Q: What does r2SCAN+rVV10 give for cubic Ce₄As₃ (space group I-43d, no. 220)?
A: The electronic density of states at the Fermi level N(EF) is 0.50 per eV per atom.

Q: What does r2SCAN give for tetragonal La₂Au₃Ga₄Al (space group P-4m2, no. 115)?
A: The electronic density of states at the Fermi level N(EF) is 0.36 per eV per atom.

Task: estimate the r2SCAN result for tetragonal La₂Ni₃ZnGa₄ (space group P-4m2, no. 115).
Answer: electronic density of states at the Fermi level N(EF) 0.77 per eV per atom

Q: What does r2SCAN give for tetragonal Y₄ZnGa₃ (space group P4/mmm, no. 123)?
A: The electronic density of states at the Fermi level N(EF) is 0.47 per eV per atom.

Task: estimate the r2SCAN result for monoclinic La₃Mg₂Ge₄ (space group C2/m, no. 12).
Answer: electronic density of states at the Fermi level N(EF) 0.28 per eV per atom

Task: estimate the r2SCAN result for monoclinic Pd₅Cu₇ (space group C2/m, no. 12).
Answer: electronic density of states at the Fermi level N(EF) 0.32 per eV per atom

Q: What does r2SCAN give for tetragonal Nb₂VSn (space group P4₂/mmc, no. 131)?
A: The electronic density of states at the Fermi level N(EF) is 1.31 per eV per atom.

Task: estimate the r2SCAN result for rhombohedral SrIrAl₂ (space group R-3m, no. 166).
Answer: electronic density of states at the Fermi level N(EF) 0.32 per eV per atom